Computed values

Crystal & Symmetry & Theory & Calculated band gap [eV] \\
\hline
Cs3RbO2 & R-3m & LDA & 0.85 \\